{"formula": "scheelite-type CaMoO4", "sg": "I41/a", "case": "+6.75% shear strain between [110] and [001]", "xc": "hybrid DFT (HSE06)", "remark": "doubtful", "hole mass (harmonic mean over directions) [m_e]": 2.168}
{"formula": "InAlW2O8", "sg": "P-3m1", "xc": "EV93", "remark": "doubtful", "hole mass (harmonic mean over directions) [m_e]": 3.307}
{"formula": "KRbLa2O4", "sg": "P-6m2", "xc": "DFT (r2SCAN)", "hole mass (harmonic mean over directions) [m_e]": 1.743, "shear modulus (Hill average) [GPa]": 34.15, "Young's modulus (Hill average) [GPa]": 88.30, "elastic constant C11 [GPa]": 159.1, "elastic constant C12 [GPa]": 58.84}
{"formula": "polar orthorhombic hafnium dioxide", "sg": "Pca21", "xc": "DFT (PBEsol)", "hole mass (harmonic mean over directions) [m_e]": 2.032}
{"formula": "Hf2SnGeO8", "sg": "Pmmm", "xc": "DFT (PBEsol)", "hole mass (harmonic mean over directions) [m_e]": 1.687, "energy relative to the Immm order [meV/atom]": 13.57}
{"formula": "α-cristobalite germanium oxide", "sg": "P41212", "case": "+2.4% (100) biaxial strain", "xc": "DFT (r2SCAN)", "hole mass (harmonic mean over directions) [m_e]": 2.875, "energy relative to the unstrained cell [meV/atom]": 1.448, "mean in-plane stress, positive in tension [GPa]": 1.080}
{"formula": "C8H18N2O4", "sg": "C2/m", "xc": "r²SCAN+D3(BJ)", "remark": "doubtful", "hole mass (harmonic mean over directions) [m_e]": 3.756}
{"formula": "C10H7Sb3", "sg": "P-1", "xc": "rVV10", "remark": "doubtful", "hole mass (harmonic mean over directions) [m_e]": 0.717}